LAK on r2SCAN geometries run on amorphous Ga2O3 (a-Ga2O3), Ga atom (neighbours O at 1.88, 1.93, 1.97, 2.02 and 2.24 Å; nearest metal Ga at 2.70 Å; 3.68 Å from the defect) at an O vacancy (charge +2; the missing O was bonded to 3 Ga; nearest metals Ga at 1.7 Å, Ga at 2.0 Å, Ga at 2.8 Å, Ga at 3.3 Å and Ga at 3.3 Å) (remark: such values missed their lab check; a learned potential made the glass; includes a lasting rearrangement of the glass; the sign means little, as η is near 1) finished: ⁷¹Ga quadrupole coupling constant (C_Q) = 32.5 MHz, η (EFG) = 0.88
DD-r2SCAN run on 4H-SiC, Mg-for-Si substitution paired with a vacancy on the C sublattice, lowest formation energy configuration for each q (remark: not checked against measurements) finished: ε(0/−1) − Ev = 2.33 eV, pressure coefficient of the (0/-1) transition level relative to the valence band maximum = 1 meV/GPa, pressure coefficient of the (0/-1) transition level relative to the conduction band, as depth below the CBM = 2 meV/GPa
rev-vdW-DF2 run on decomposition of SiH2I2* to SiHI2* + H* over silicon-terminated tetragonal MoSi2(112) with preadsorbed chlorine (8.1 atoms/nm²), periodic surface cell of 1.24 square nanometres (remark: this method missed its lab check on clean surfaces' barriers; the layer has a lower arrangement that the search missed; the surface itself rearranges; the layer rearranges into a higher form than its reference, and a lower one may exist; may include a further rebuilding of the surface; the clean surface was searched harder than the layer; it binds differently on the clean surface) finished: TS energy shift, covered minus clean surface, gas-referenced = 2.08 eV
HSE06-D3(BJ)//r2SCAN+rVV10 run on Si(100)-(2×1), with one H on each dimer atom, etch step (*Si)2(*SiH)SiI + HI(g) → (*Si)(*SiH)SiI2 + *SiH (HI breaking the Si-Si back bond), 1.18 nm² cell (remark: its k-points omit Γ, so the gap may be too wide) finished: theoretical thin-slab energy gap before the reaction step, taking surface states into account = 2.11 eV, vacuum-referenced highest occupied eigenvalue of the slab prior to the step = -5.70 eV, slab conduction band minimum (CBM) including surface states, relative to vacuum, before reaction = -3.59 eV, theoretical electronic gap of the thin slab model at the TS geometry, counting surface states = 1.91 eV, theoretical post-reaction thin-slab bandgap (products adsorbed, surface states included) = 1.70 eV
r2SCAN+rVV10 run on free-standing HfO2 slab (parent phase: monoclinic P21/c, orientation: (-111), cation layers: 6), 2 H2O per side, doping 2 Y_Hf and 1 V_O per 44 Å² cell, dopants in the cation layer under the surface one (remark: not checked against measurements) finished: average change in bond vectors upon doping, cation layer 1 counted from the surface near the dopants = 0.48 Å, average change in bond vectors upon doping, cation layer 2 counted from the surface near the dopants = 0.47 Å, average change in bond vectors upon doping, cation layer 3 counted from the surface near the dopants = 0.19 Å, average change in bond vectors upon doping, cation layer 4 counted from the surface near the dopants = 0.09 Å, average change in bond vectors upon doping, cation layer 5 counted from the surface near the dopants = 0.04 Å, average change in bond vectors upon doping, cation layer 6 counted from the surface near the dopants = 0.02 Å
r2SCAN+rVV10 run on TiN(111), with a full layer of NH in the places of the next N, W atom (in F5W; bonded to 5 F, and to N of the surface) of the adsorbed product of the step N-H* + WF6 → N-WF5* + HF, coverage 1.08 per nm² (remark: an idealized termination; the product may have lower forms) finished: minimum W–F bond length = 1.88 Å, longest W-F bond distance = 1.92 Å, r(W_ads–N_surf) = 1.87 Å, vertical offset Δz from the highest non-H atom of the pre-adsorption surface = 2.1 Å
r2SCAN run on amorphous 1:4:1 indium-gallium-zinc oxide, Ga atom (with a share of the trapped electrons; neighbours O at 1.83, 1.98 and 2.03 Å; nearest metal In at 2.71 Å; 1.55 Å from the defect) at an O vacancy (charge 0; the missing O was bonded to 1 In and 2 Ga; nearest metals In at 1.2 Å, Ga at 1.6 Å, Ga at 3.2 Å, Ga at 3.3 Å and Ga at 3.4 Å) (remark: not checked against measurements; a learned potential made the glass; includes a lasting rearrangement of the glass; with the core hole its sign may differ) finished: Ga 1s BE shift (initial state only) vs. mean Ga BE of the defect-free film = 0.06 eV, initial-state Ga 1s core-level binding energy shift relative to the same atom in the defect-free structure = 0.07 eV
r2SCAN ΔSCF on r2SCAN+rVV10 geometries run on bare Si0.5Ge0.5(100), with buckled dimers (p(2×2)), surface Si atom (bonded to Si and 2 Ge, and to N of the adsorbate; 0.4 Å below the adsorbate-free surface's top heavy atom) beside reacted trisilylamine (split into SiH3 (on Ge) and H6NSi2 (on Si)), coverage 0.82 per nm² (remark: its lab check passed, but had no case like this; one random arrangement of the alloy; other products may be lower) finished: EB(Si 2p3/2) (adsorbate-free surface E_vac = 0, calibrated to one experimental line) = 104.82 eV, silicon 2p3/2 core-electron binding energy shift (ΔCEBE) from the same level in the substrate = 0.61 eV, initial-state contribution to the substrate-referenced silicon 2p3/2 binding-energy shift = 0.35 eV, screening component of the substrate-referenced silicon 2p3/2 binding-energy shift = 0.26 eV
HSE06 run on B3 AlAs, Cr-for-Al substitution, lowest formation energy configuration for each q (remark: not checked against measurements) finished: ε(0/−1) − Ev = 0.99 eV, pressure coefficient of the (0/-1) transition level relative to the valence band maximum = 22 meV/GPa, pressure coefficient of the (0/-1) transition level relative to the conduction band, as depth below the CBM = -43 meV/GPa
r2SCAN run on amorphous 2:3:1 indium-gallium-zinc oxide, O atom (bonded to 2 In and 2 Zn; 2.85 Å from the defect) at an O vacancy with one H 6.0 Å away (charge -1; as H on metal; the missing O was bonded to 1 In and 2 Ga; the metals nearest to the vacant site are In at 2.0 Å, Zn at 2.3 Å, Ga at 2.5 Å, Ga at 3.0 Å and In at 3.1 Å) (remark: such values missed their lab check; a learned potential made the glass; it may ionize in a larger cell; metals trap two of the electrons, and in HSE06 such forms are almost never as stable as charge +1) finished: electric quadrupole coupling constant C_Q of the O-17 nucleus = 0.68 MHz, η (EFG) = 0.27
HISS run on H interstitial near the amorphous HfO2/amorphous SiO2 interface, 0.1 Å from interface 1 in a-HfO2, bonded to 1 O for q = +1 and to 1 Si for q = -1 (remark: one site in one model; shallow levels aren't counted; includes a wider rearrangement of the stack) finished: stable defect charge at EF − EV = 0, with EV that of a-HfO2 = 1 e, charge state of lowest formation energy at the conduction band minimum of amorphous HfO2 = -1 e
PBEsol on HSE06 geometries run on wurtzite AlN, Pt-for-Al substitution, charge +2, spin 1/2, about Cs symmetry, nucleus: N with 4 Al at 1.86 to 1.91 Å, 4.78 Å from the atom with the most spin, mean of 2 alike finished: isotropic ¹⁴N hfcc = 2.40 MHz, ¹⁴N anisotropic hyperfine constant b (A∥ = a + 2b) = 1.24 MHz, CQ(¹⁴N) = 0.04 MHz, Voronoi atomic spin population ρ = 0.023 electrons
HSE06 on r2SCAN geometries run on amorphous GaZnO_x (Ga/Zn = 1/5), O atom (bonded to 1 Ga and 3 Zn at 1.89 to 2.17 Å), melt-quench model no. 7, without defects (remark: such values missed their lab check; a learned potential made the glass) finished: electric quadrupole coupling constant C_Q of the O-17 nucleus = -2.66 MHz
r2SCAN on HSE06 geometries run on bixbyite In2O3 [Ia-3], Hf-for-In substitution paired with a Mg-for-In substitution, charge +1, spin 1/2, on the In site with 6 O at a mean 2.18 Å and the In site with 6 O at a mean 2.19 Å, about C1 symmetry, nucleus: In with 6 O at 2.12 to 2.32 Å, 4.82 Å from the atom with the most spin finished: NQCC of ¹¹⁵In = -89.3 MHz, Voronoi atomic spin population ρ = 0.000 electrons
PBE0-D3(BJ)/SMD//B3LYP-D4 run on H2O2-induced oxidation in water of the Ge–Si linkage in a GeH2(SiH3)–SiH3 cluster representing SiGe, stepwise oxidation mechanism, +1 explicit H2O, 1 M etchant (remark: this method missed its lab check; the change with temperature is unreliable; ωB97M-V's barriers for Ge and SiGe are far above those from measured etch rates) finished: log10(k_Eyring/s⁻¹) per bond at 80 °C with 1 mol/L etchant = -9.4
PBEsol run on NbSi2 [P6222], C-for-Si substitution (remark: not checked against measurements) finished: formation energy above that of the most favorable C site, at the Si-rich extreme where the formation energy of a native defect falls to zero = 2.15 eV
binary-encounter-Bethe (BEB) theory on G0W0 levels//ωB97X-D3(BJ) run on gaseous SiF3(StBu), name: (tert-butanethiolato)trifluorosilane (remark: not checked against measurements) finished: total ionization cross section at an incident electron energy of 12 eV = 0.355 Å², total ionization cross section at an incident electron energy of 15 eV = 1.75 Å², total ionization cross section at an incident electron energy of 20 eV = 5.65 Å², total ionization cross section at an incident electron energy of 30 eV = 12.3 Å², total ionization cross section at an incident electron energy of 50 eV = 18.2 Å², total ionization cross section at an incident electron energy of 70 eV = 19.8 Å²
r2SCAN+rVV10 run on CoSi2(111) (bare, Si-Co-Si termination), surface Co atom (bonded to 5 Si, and to O of the adsorbate; 0.5 Å below the adsorbate-free surface's top heavy atom) beside reacted RuO4 (split into O3Ru (on Co and Si) and O (on Co and Si)), 0.91 nm⁻² coverage (remark: other products may be lower) finished: minimum Co–Si bond length = 2.29 Å, longest Co-Si bond distance = 2.39 Å, bond length between surface Co and adsorbate O = 1.90 Å
RPBE//r2SCAN+rVV10 run on otherwise unpassivated Ge(001)-(2×1), reaction SiH3* → SiH2* + H* (decomposition of an adsorbed fragment; the group's H moves to a surface Ge atom that is three or more bonds from its site, and its Si atom bonds to a surface Ge atom that is two bonds from its site) at the two atoms of one dimer (Ge-SiH3 and Sn-H), 2.56 nm² simulation cell (remark: not checked against measurements; a bare dimer is flat rather than buckled in some state) finished: net energy change on reaction, ΔE = 0.65 eV, ΔEr to the product at the lowest-energy site found = 0.05 eV
r2SCAN+rVV10 on rescaled PBEsol geometries run on Co [Fm-3m], [11-2]-oriented open step edge on the (111) face, no reconstruction, monolayer-high, from the (243) vicinal surface with 7.3 Å wide terraces (remark: such dipoles came out smaller than the few measured ones) finished: electric dipole moment of one repeat length of step (positive for work function change ΔΦ < 0) = 0.394 D
PBEsol ΔSCF on r2SCAN+rVV10 geometries run on bare Cu(100), Cl atom (bonded to 4 Cu of the surface) of the adsorbed product of the step SiH2Cl2 → SiH2Cl* + Cl*, coverage 0.99 per nm² (remark: its lab check passed, but had no case like this; the product may have lower forms) finished: Cl 2p3/2 binding energy (referenced to the Fermi level, calibrated to one measured line) = 198.76 eV
RPBE + defect scattering theory run on PdAl [P213], interstitial C next to a vacancy of Al (remark: not checked against measurements) finished: specific residual resistivity (dilute limit) = 32.2 μΩ cm per at.%
RPBE//rev-vdW-DF2 run on OH/RhAl(110) adsorption system (Al/Rh-terminated, 3.0 AlCl/nm² preadsorbed), periodic surface cell of 1.01 square nanometres (remark: the same calculation in rev-vdW-DF2 missed its lab check on clean surfaces; the search may have missed a lower arrangement of the layer) finished: ΔEf [H2O(g)/H2(g) reference] = -0.14 eV, change in adsorption energy relative to the clean surface (positive = weaker binding) = 0.04 eV
r2SCAN run on W substituting for Al at the coincidence interface of RuAl(110) with Ta-terminated WC-type TaN(0001), substituting on the most compressed Al site, one solute atom per 1.51 nm², matched at 6:10 surface cells, rotated by 24.7°, TaN strained by 1.6% and -0.5% (remark: not checked against measurements; an idealized interface, with no sites tried inside the TaN) finished: solute segregation energy, referenced to a substitutional site in bulk RuAl (negative values favour segregation) = 0.39 eV
LAK + Landauer transport run on 7 atomic layers of N-terminated rocksalt TaN(111) between CsCl-type RhAl(110) leads, films in order from the bottom, supercell of 8/12/8 surface cells, strained ≤ 2.9% to match, close-packed rows of each film at 7° then 7° to those of the film below (remark: the same calculation in r2SCAN missed its lab check on sharp joins of pure metals; an idealized interface; a layer is distorted or partly rebuilt) finished: area-normalized resistance = 54.1 fΩ m², Landauer conductance per unit area = 0.01765 ×10¹⁵ S/m²
HSE06 run on zinc-blende GaAs [F-43m], Ga-on-As antisite defect paired with an interstitial H atom, charge 0, spin 1/2, about Cs symmetry, nucleus: Ga with 4 As at 2.45 to 2.46 Å, 6.08 Å from the atom with the most spin (remark: the isotropic part lacks core polarization) finished: smallest-magnitude principal value of the ⁶⁹Ga hyperfine tensor = 26.3 MHz, ⁶⁹Ga A-tensor eigenvalue of intermediate magnitude = 27.3 MHz, ⁶⁹Ga A-tensor eigenvalue of largest magnitude = 49.1 MHz
rev-vdW-DF2 run on H2O adsorbed on Ru(10-15) precovered with 2.4 Me-amd per nm², 1.69 nm² cell, Me-amd: N,N'-dimethylacetamidinate finished: adsorbate net charge from Bader charge analysis = -0.04 e, ΔΦ_ads = 0.07 eV, highest harmonic vibrational frequency of the adsorbate = 3386 cm^-1
HSE06 run on CuAu-ordered GaAlAs2 [P-4m2], Re on Ga's site, an ordered alloy, with the pure elements as reservoirs (remark: a hybrid suits this metal reservoir poorly; not checked against measurements) finished: energy of defect formation with the Fermi level at the gap centre = 3.47 eV, most stable charge state with the Fermi level at midgap = 0.00 e, energy of formation for net charge +2 with the electron chemical potential at the VBM = 2.87 eV, energy of formation for net charge +1 with the electron chemical potential at the VBM = 2.91 eV, energy of formation for net charge 0 with the electron chemical potential at the VBM = 3.47 eV, energy of formation for net charge -1 with the electron chemical potential at the VBM = 5.23 eV
HSE06 run on periclase (MgO), Hg-for-Mg substitution, charge -1, spin 1/2, about Oh symmetry, nucleus: Mg with 6 O at 2.10 to 2.11 Å, 5.15 Å from the atom with the most spin, mean of 24 alike (remark: the isotropic part lacks core polarization) finished: ²⁵Mg HFC principal component Aii (smallest in magnitude) = -0.47 MHz, ²⁵Mg principal hyperfine coupling constant of intermediate magnitude = -0.48 MHz, largest-magnitude ²⁵Mg A-tensor eigenvalue = -0.57 MHz
LC-ωPBE-D3(BJ)/SMD//B3LYP-D4 run on the aqueous reaction HOCl + GeH4 → HCl + GeH3(OH), undissociated molecules at 1 mol/L in pure water, no explicit solvent (remark: checked against only a few measurements) finished: Gibbs free energy change for the reaction at 25 °C = -275.9 kJ/mol
rev-vdW-DF2//r2SCAN+rVV10 run on O adsorbed on clean Pd(111), coverage 15.3 nm⁻², reaction 1/2 O2(g) → O(surface), in-plane supercell area: 0.79 nm2 (remark: r2SCAN+rVV10 missed its lab check; a rebuilt layer, which a real surface needn't reach; its electronic state is in doubt; r2SCAN+rVV10's magnetism here may be an artefact) finished: cumulative average reaction energy up to this coverage, starting from zero = -0.83 eV, interval-averaged reaction energy (coverage from 11.5/nm² to the current coverage) = -0.59 eV
PBEsol on HSE06 geometries run on monoclinic HfO2, Nb-for-Hf substitution paired with a Si-for-Hf substitution, charge -2, spin 1/2, about C1 symmetry, nucleus: O with 3 Hf at 2.07 to 2.13 Å, 3.94 Å from the atom with the most spin (remark: may be spin-contaminated) finished: isotropic part of the ¹⁷O hyperfine tensor = 36.6 MHz, anisotropic part b of the ¹⁷O hyperfine interaction (A∥ = a_iso + 2b) = 4.00 MHz, CQ(¹⁷O) = 0.77 MHz, Voronoi atomic spin population ρ = -0.045 electrons